Within r2SCAN meta-GGA, TaWAs3 (C2/m) is found to have an electronic density of states near the Fermi level (within about 0.2 eV) of 0.372 states/eV per atom.
A (11-20) slab of HfCu2P2 (P-3m1) (9.4 Å thick film) was studied in vdW-DF2, where its electronic density of states near the Fermi level (within about 0.2 eV) equals 0.181 states/eV per atom.
The (10-10) surface of PdPtGe (P63mc) (10.6 Å film) was studied in HSE06 hybrid DFT, where its electronic density of states near the Fermi level (within about 0.2 eV) equals 0.362 states/eV per atom.
Within WC, ordered Hf0.5Zr0.5B2 (P6/mmm) is found to have an electronic density of states near the Fermi level (within about 0.2 eV) of 0.109 states/eV per atom.